{"compound": "H₆O₂Si₂", "space_group": "P1, triclinic", "method": "r²SCAN+D4", "formation energy per atom [eV atom⁻¹]": -0.78}
{"compound": "AgCaF₆Fe", "space_group": "R3̄, rhombohedral", "method": "r2SCAN", "formation energy per atom [eV atom⁻¹]": -2.77}
{"compound": "Ba₂O₁₁Sc₄Y₂", "space_group": "Amm2, orthorhombic", "method": "PBE", "formation energy per atom [eV atom⁻¹]": -3.29}
{"compound": "Pd7TlB", "space_group": "F-43m", "method": "r2SCAN", "formation energy per atom [eV atom⁻¹]": -0.23}